Simulation summary

r²SCAN predicts that Rb2AgCrI6 (P-3m1) (spins alternating (10-11) planes) has a largest atomic spin magnetic moment of 3.233 μ_B and a ΔE vs. ferromagnetic start of -4.73 meV per Cr atom.
PBEsol+SOC predicts that Ni3Pb (No. 221) (on the lattice of Pd3Pb) has a largest atomic spin magnetic moment of 0.000 μ_B.
GGA-PBEsol gives OsTlBr6 (No. 166) (-0.75% uniaxial strain along [11-20]) a largest atomic spin magnetic moment of 1.603 μ_B, a ΔE vs. the undeformed cell of 0.023 meV atom⁻¹ and a σ (uniaxial, tension positive) of -0.024 GPa.
optPBE-vdW predicts that Ti2FeIr2CuGa2 (No. 115) (P-4m2 order with 100% unlike pairs) (remark: doubtful) has a largest atomic spin magnetic moment of 0.000 μ_B.
HSE predicts that Ag2Mn2TiSe6 (P-31m) has a largest atomic spin magnetic moment of 4.142 μ_B.
r²SCAN predicts that U4Te3O4 (I4/mmm) (+4.5% uniaxial strain along [001]) has a largest atomic spin magnetic moment of 2.553 μ_B.
GGA-PBEsol gives CsRbMgCrH6 (No. 156) (spins alternating (0001) planes) a largest atomic spin magnetic moment of 1.510 μ_B and a ΔE vs. ferromagnetic start of -0.93 meV per Cr atom.
r²SCAN predicts that CrO (No. 131) (-2.4% biaxial strain in the (001) plane, other dimensions held) has a largest atomic spin magnetic moment of 3.343 μ_B, a ΔE vs. the undeformed cell of 13.28 meV atom⁻¹ and an average in-plane stress (tensile positive) of -7.434 GPa.
MS-PBEl predicts that RuF2I2 (No. 65) (remark: not the ground state) has a largest atomic spin magnetic moment of 0.949 μ_B.
r2SCAN+rVV10 predicts that CrNiF6 (No. 148) (-3% biaxial strain in the (0001) plane) has a largest atomic spin magnetic moment of 1.822 μ_B, a ΔE vs. the undeformed cell of 4.941 meV atom⁻¹ and an average in-plane stress (tensile positive) of -2.611 GPa.
vdW-DF2 predicts that VCrO2 (No. 166) (spins up-up-down) has a largest atomic spin magnetic moment of 2.826 μ_B and an energy relative to the ferromagnetically initialized state of -174.4 meV per Cr atom.
mTASK predicts that Cs2LiCrH6 (P-3m1) has a largest atomic spin magnetic moment of 3.296 μ_B.